DFT results

Q: What does PBE0-D3(BJ)//ωB97X-D3(BJ) give for gaseous Cr(CO)5(CNMe) (name: pentacarbonyl(methyl isocyanide)chromium) (remark: not checked against measurements; the double hybrid and the other functionals disagree)?
A: The adiabatic IP is 7.41 eV.

Q: What does PBEsol give for Ag diffusion along the [1-210] symmetric tilt boundary with a (10-12) boundary plane in hcp Ru (remark: the same calculation in r2SCAN missed its lab check)?
A: The Arrhenius activation energy for diffusion along [1-210], including any point-defect formation term is 3.97 eV, the Arrhenius activation energy for diffusion along [10-1-1], including any point-defect formation term is 4.71 eV, the change in diffusion activation energy from bulk to boundary (direction of lowest activation energy) is -1.13 eV and the activation energy in the easiest direction minus the bulk value, plus the segregation energy is -1.73 eV.

Q: What does r2SCAN ΔSCF give for an O atom (neighbours In at 2.11 Å (which has 5 O), In at 2.23 Å (5 O), In at 2.30 Å (6 O), In at 2.31 Å (6 O); 2.41 Å from the defect) at interstitial H (charge -1; as H on metal; nearest metals In at 1.9 Å, In at 2.0 Å, In at 2.8 Å, Zn at 3.0 Å and In at 3.2 Å) in a-InZnO (In:Zn = 5:1) (remark: not checked against measurements; a learned potential made the glass; usually not the lowest form at this charge; includes a lasting rearrangement of the glass; without the cell's charged background, about 0.2 eV higher per unit of positive charge)?
A: The EB(O 1s) − ⟨EB(O 1s, defect-free film)⟩ is -0.26 eV.

Q: What does PBEsol give for HfO₂:La,Y (antipolar Pbca, La = 3.12% of cations, Y = 3.12% of cations, compensating V_O = 1.56% of O sites) (stress-free, one quasi-random Hf30LaYO63 cell) (remark: not checked against measurements)?
A: The energy relative to the polar o-phase (Pca2_1) is -14.8 meV per formula unit.

Q: What does optB86b-vdW on r2SCAN geometries give for Cd solute in TaN (P-62m) (rich limits set by the pure elements or spontaneous vacancies, ignoring other compounds) (remark: the same calculation in r2SCAN missed its lab check; may not be converged with the cell's size; this route is in doubt)?
A: The activation energy for Ta-vacancy-mediated diffusion at equilibrium under Ta-rich conditions, referenced to the most stable site is 7.32 eV and the Q (V_Ta mechanism, equilibrium, N-rich, from the most stable site) is 4.64 eV.

Task: estimate the LAK on r2SCAN geometries result for an O vacancy (charge +1; the missing O was bonded to 3 Ga; nearest metals Ga at 1.8 Å, Ga at 2.1 Å, Ga at 3.0 Å, Zn at 3.1 Å and Ga at 3.5 Å) in amorphous In-Ga-Zn-O (In:Ga:Zn = 1:4:1) (remark: not checked against measurements; a learned potential made the glass; this form is never the stable one in HSE06).
Answer: overall ESR hyperfine broadening from In, Ga and H nuclei (standard deviation σ) 105.2 mT, standard deviation σ of the entire In, Ga and H hyperfine pattern in ESR after removing the nucleus with the largest contribution 31.6 mT and spin-density participation ratio normalised to a cell of about 170 atoms 0.033

Task: estimate the RPBE//rev-vdW-DF2 result for the reaction SiH4* → SiH3* + H* on Si-terminated NbSi2(10-12) precovered with 13.7 Si per nm² (1.53 nm² cell) (remark: the layer has a lower arrangement that the search missed; the reactant is unbound in this method, so this means little).
Answer: forward activation barrier from the adsorbed reactant 0.80 eV

Q: What does PBEsol on HSE06 geometries give for Ga on Si's site next to Mg on Si's site in alpha-quartz SiO2 (P3221) (charge 0, spin 1/2, about C1 symmetry, nucleus: O with 1 O at 1.33 Å and 1 Mg at 2.13 Å, part of the defect and with the most spin)?
A: The isotropic ¹⁷O hyperfine constant A_iso is -22.0 MHz, the anisotropic part b of the ¹⁷O hyperfine interaction (A∥ = a_iso + 2b) is -102 MHz, the ¹⁷O quadrupolar coupling constant CQ is 16.6 MHz and the ∫(ρ↑ − ρ↓) dV over the atom's Voronoi cell is 0.603 electrons.